Computed values

We ran r²SCAN+rVV10 on the reaction O-H* + RuO4 → O-RuO3(OH)* on methylated a-SiO2 slab modeling SiOCH, bearing 2.8 Si-CH3 groups and 1.4 OH groups per nm² (1.45 nm² surface unit cell) (remark: not checked against measurements; one patch of a glass that a learned potential made; the slab may have a lower form) and found that its reaction energy (from the separated reactants to the adsorbed products) is 0.54 eV.
We ran RPBE//rev-vdW-DF2 on the reaction Al(CH3)2(Cp)* → Al(CH3)2* + (Cp)* on Al-terminated Al3Ta(110) (remark: this method puts whole depositions too far uphill) and found that its reaction energy (each species adsorbed separately) is -0.20 eV.
When the reaction Zn* + F* + HBr(g) → ZnBr* + HF(g) at a top Zn atom (originally bonded to 5 F) on ZnF2(110) (1.65 nm² cell) is calculated with HSE06-D3(BJ)//r²SCAN+rVV10 (remark: not checked against measurements), the reaction energy of the ligand's uptake is -0.50 eV.
When the gas-phase reaction SiCl3OCH(CH2N(CH3)2)(CH3) → CH3N(CH3)CH2C(CH3)O + SiHCl3 is calculated with PBE0-D3(BJ) (remark: not checked against measurements), the reaction enthalpy at 298 K is 176.1 kJ/mol and the reaction entropy at 298 K and 1 bar is 196 J/(mol K).
When the Mo(NH2)F6(a) + H(a) → Mo(NH2)F5(a) + HF(a) step on a β-Mo2N(001) slab with both Mo and N in the terminating layer is calculated with r²SCAN+rVV10//rev-vdW-DF2 (remark: the same calculation in rev-vdW-DF2 missed its lab check; may include the slab's own magnetism; only an estimate, as no saddle converged), the activation barrier from the separately adsorbed reactants is 1.74 eV.
When the gas-phase dissociation BiMe → Bi + CH3 is calculated with B2GP-PLYP-D3(BJ)//ωB97X-D3(BJ) (remark: not checked against measurements), the bond dissociation energy at 0 K is 1.73 eV.
When a Hf atom (in C6H17HfN2; bonded to H and 2 N, and to 2 O of the surface) of the adsorbed product of the step O-Hf(NEtMe)3* → O-HfH(NEtMe)2* + MeN=CHMe (earlier: Hf(NEtMe)4 binds at O-H and loses NEtMe as HNEtMe) on hydroxylated monoclinic HfO2(-111) surface (2.3 terminal OH/nm², 2.3 bridging OH/nm²) (surface coverage 0.76 nm⁻²) is calculated with PBEsol ΔSCF on r²SCAN+rVV10 geometries (remark: not checked against measurements; the product may have lower forms; less sure for a transition metal in a compound), the core-level Hf 4f7/2 binding-energy shift (relative to Hf bonded to 4 N in gaseous Hf(NEtMe)4) is 0.39 eV.
We ran r²SCAN ΔSCF on r²SCAN+rVV10 geometries on an I atom (in HfI3; bonded to Hf; one of 3 alike) of reacted HfI4 (split into HfI3 (on N) and I (on Si)) on amorphous Si3N4 surface with 4.3 NH2 and 4.3 NH groups per nm² (surface coverage 0.86 nm⁻²) (remark: not checked against measurements; one small patch, and a learned potential made the glass; the surface is metastable, as it has a lower form; other products may be lower) and found that its core-level I 3d5/2 binding-energy shift (relative to I bonded to Hf in gaseous HfI4) is -3.87 eV, its initial-state part of the I 3d5/2 shift (relative to I bonded to Hf in gaseous HfI4) is -2.89 eV and its final-state (screening) part of the I 3d5/2 shift (relative to I bonded to Hf in gaseous HfI4) is -0.98 eV.
When the gas-phase ligand exchange Al(CH3CH(CH3)O)(CH3)2 + SiH2Cl2 → Al(CH3CH(CH3)O)(CH3)Cl + SiH2ClCH3 is calculated with ωB97M-V//ωB97X-D3(BJ), the Eckart tunneling factor at the highest transition state (100 °C) is 1, the Eckart tunneling factor at the highest transition state (200 °C) is 1, the Eckart tunneling factor at the highest transition state (300 °C) is 1 and the Eckart tunneling factor at the highest transition state (400 °C) is 1.
We ran DD-PBE0 on HSE06 geometries on the Ge(i) defect in Ge (at the measured lattice, charge +1, spin 1/2, about Cs symmetry, nucleus: Ge with 4 Ge at 2.43 to 2.50 Å, 3.63 Å from the atom with the most spin) (remark: this charge is never the stable one; the isotropic part lacks core polarization) and found that its isotropic ⁷³Ge hyperfine coupling a is -22.6 MHz and its axial ⁷³Ge hyperfine coupling b (A∥ = a + 2b) is -3.28 MHz.
When the reaction CH2CH* → CH2* + CH* on Rh(111) is calculated with harmonic transition-state theory on optB88-vdW//rev-vdW-DF2 (remark: the same calculation in rev-vdW-DF2 missed its lab check on barriers), the log10 of the forward rate constant in s⁻¹ (200 °C) is 3.6, the log10 of the forward rate constant in s⁻¹ (300 °C) is 5.3, the log10 of the forward rate constant in s⁻¹ (400 °C) is 6.5 and the log10 of the backward rate constant in s⁻¹ (300 °C, per site at unit coverages) is 2.7.
We ran optB88-vdW//rev-vdW-DF2 on Hf(NH)I/HfN(100) with mixed Hf/N termination (remark: the same calculation in rev-vdW-DF2 missed its lab check; the program warned about an electronic state) and found that its formation energy (against Hf(s), HI(g), NH3(g) and H2(g)) is -3.64 eV.
When Sc in place of Al paired with Sc in place of Al at the 180° domain wall on (21-30) in wurtzite AlN (an IDB* with a kink every 2½ cells, whose step moves those kinks, charge 0, defect at (0.333, 0.667, 0) and (-0.667, -0.333, 0) of the non-polar parent's cell, one defect per 123 Å² of wall) is calculated with PBEsol on r²SCAN+rVV10 geometries (remark: not checked against measurements), the highest overall climb for the wall to pass the defect (easier direction) is 1.468 eV, the highest overall climb for the wall to pass the defect (harder direction) is 1.477 eV and the barrier for the same area of wall without the defect is 1.397 eV.
When the band of the S-H stretch of SH2 bonded to Zn (the 5th highest in wavenumber of 6 such; one mode per cell) on zinc-blende ZnS(110), with one H2S for each top Zn, a third of them split into SH and H (1.2 nm² cell) is calculated with DFT-PBEsol (remark: not checked against measurements; rough, from few k-points), the infrared intensity (per cell, summed over both in-plane directions) is 1800 km/mol.
We ran PBEsol + Boltzmann transport with a constant relaxation time on hexagonal BaCuSb (P63/mmc, no. 194) (structure optimized with r2SCAN) (remark: the same calculation in r2SCAN missed its lab check on Hall coefficients for a constant mean free path; without dispersion, so weakly bound layers or chains may lie too far apart; it has a gap, or nearly one, in some functional, so may be no metal; the mean Hall coefficient's sign depends on the scattering that is assumed; so anisotropic that a polycrystal's value can lie far from the mean) and found that its ordinary weak-field Hall coefficient at 295 K (negative if electron-like) (field along a) is 48.2 ×10⁻¹⁰ m³/C, its ordinary weak-field Hall coefficient at 295 K (negative if electron-like) (field along c) is 238 ×10⁻¹⁰ m³/C and its ordinary weak-field Hall coefficient at 295 K (negative if electron-like) (averaged over directions) is 111 ×10⁻¹⁰ m³/C.
When the reaction of adsorbed NiCl2 with adsorbed H to give adsorbed NiCl and adsorbed HCl on Ni-terminated δ-Ni2Si(100), indexed with b < a < c is calculated with harmonic transition-state theory on RPBE//rev-vdW-DF2 (remark: the saddle has no imaginary mode on a rigid slab), the log10 of the forward rate constant in s⁻¹ (200 °C, per site at unit coverages) is 2.8, the log10 of the forward rate constant in s⁻¹ (300 °C, per site at unit coverages) is 4.6, the log10 of the forward rate constant in s⁻¹ (400 °C, per site at unit coverages) is 5.9 and the log10 of the backward rate constant in s⁻¹ (300 °C, per site at unit coverages) is 11.0.
We ran r²SCAN+rVV10 on HfCl4 on clean Ru(10-10) (not dissociated, surface concentration 1.09E14 cm-2) and found that its deformation energy of the surface is 0.22 eV, its deformation energy of the adsorbate is 3.29 eV, its interaction energy of the deformed adsorbate and surface is -8.03 eV, its nonlocal dispersion term of the adsorption energy is -0.87 eV, its zero-point energy change on adsorption is 0.02 eV and its highest harmonic wavenumber of the adsorbate is 287 cm-1.
We ran ωB97X-D3(BJ) on the reactant complex of the gas-phase reaction Ru(C2H5)Cp(CO) + Si(OH)3(Si(OH)3) → Ru(Si(OH)3)2(C2H5)Cp(CO) (singlet; second reactant: a molecular model of an oxygen vacancy, which is an Si-Si bond; surface modeled: silica) and found that its entropy at 298 K and 1 bar relative to the separated reactants is -193.5 J/(mol K) and its total Hirshfeld charge on the first reactant's atoms is 0.10 e.
We ran PBE0-D3(BJ) on gaseous Ge(OMe)2 and found that its dipole moment is 1.34 D, its HOMO energy is -7.50 eV, its computed HOMO-LUMO gap is 5.97 eV, its zero-point energy is 219.2 kJ/mol, its standard entropy at 298 K is 364 J/(mol K) and its harmonic wavenumber of the strongest infrared band is 1103 cm-1.
We ran HSE06 on r²SCAN geometries on a Ga atom (bonded to 4 O; 3.25 Å from the defect) at interstitial H (charge -1; as a hydroxyl; nearest metals Ga at 2.4 Å, In at 2.7 Å, In at 2.8 Å, In at 2.8 Å and In at 3.2 Å) in amorphous In-Ga oxide (In:Ga = 2:1) (remark: such values missed their lab check; a learned potential made the glass; it may ionize in a larger cell; metals trap two of the electrons, and in HSE06 such forms are almost never as stable as charge +1) and found that its quadrupole coupling C_Q of ⁷¹Ga is 19.5 MHz.
We ran DFT-PBEsol on Sc-doped wurtzite GaN with Sc on 33.3% of cation sites ((0001) film, equibiaxial strain -3%, one SQS realization, cell contents Ga32Sc16N48) (remark: not checked against measurements) and found that its electromechanical coupling kt² is 1.7 %.
We ran DFT-r2SCAN on the O(N) defect in c-BN (spin state with total moment 1 μB for defect charge 0 and 0 μB for defect charge -1) (remark: one charge is never the lowest (negative U); such barriers missed their lab check, and real ones can be far lower) and found that its classical capture barrier from the configuration-coordinate curves (electron capture at charge 0) is 0.45 eV.
When the oxidative attack of H2O2 together with HF on the Si–Si bond of the silicon model cluster Si(SiH3)2(OH)-SiH3 in water (one-step oxidation by 1 molar preassociated etchant with 3 added explicit waters) is calculated with r²SCAN-D4/SMD//B3LYP-D4 (remark: this method missed its lab check), the Gibbs energy barrier at 25 °C (largest rise from the reactants or any minimum reached first) is 61.5 kJ/mol and the log10 of the Eyring rate per bond in s⁻¹ (25 °C, 1 mol/L of preassociated etchant) is 2.0.
When an O atom (bonded to 1 In, 1 Ga and 2 Zn; 3.28 Å from the defect) at an O vacancy (charge 0; the missing O was bonded to 3 In; nearest metals In at 1.8 Å, In at 2.3 Å, In at 2.3 Å, Ga at 3.6 Å and Zn at 3.6 Å) in reduced-density amorphous InGaZnO4 (ρ = 5.53 g cm⁻³) is calculated with DFT-r2SCAN (remark: such values missed their lab check; a learned potential made the glass; the sign means little, as η is near 1), the quadrupole coupling C_Q of ¹⁷O is 2.06 MHz and the field-gradient asymmetry η is 0.90.